DFT results

La8Rh5Cu (I-4)
functional: r2SCAN meta-GGA
G: 15.0 GPa
Young's modulus E: 41.4 GPa
Poisson's ratio ν: 0.38
ρ: 7.63 g cm⁻³
bulk modulus under hydrostatic loading: 57.3 GPa
AU: 0.83